Calculated properties

Formula	Space group	Case	Functional	Remark	Surface formation energy [J m-2]
A15 Mo3Sn	Pm-3n	(110) surface	r²SCAN	-	2.4
rhombohedral Mn₉Pd₁₀Ge₈	R3m, No. 160	(022̄1) slab	r²SCAN	-	1.3
monoclinic SrLaMgSbO₆	P2₁, No. 4	(110) slab	r²SCAN	may be polar	1.5
cubic Ti₂MoHg	Fm3̄m, No. 225	(210) slab	r2SCAN+rVV10	-	2.4
orthorhombic Ni₁₀In₆PbGe₁₀	Amm2, No. 38	(010) slab, another cut, no spin	GGA-PBEsol	-	0.4
Ti5Ge4	Pnma	(031) surface	r²SCAN	-	1.8
KGaSe2	I-4m2	(211) surface	r2SCAN+rVV10	-	0.5
monoclinic Si₁₆C₁₅N	Cm, No. 8	(100) slab	r²SCAN	may be polar	2.3
cubic Rh₃In₃Bi₄	Im3̄m, No. 229	(111) slab	r2SCAN+rVV10	-	0.6
hexagonal Tl₄AlBr₃Cl₄	P6₃, No. 173	(123̄0) slab	r2SCAN+rVV10	-	0.2
AgMoO3	Pm-3m	(110) surface	r²SCAN	perhaps lowered by a distortion	1.1
PaPt3	P63/mmc	(10-12) surface	r²SCAN	-	1.7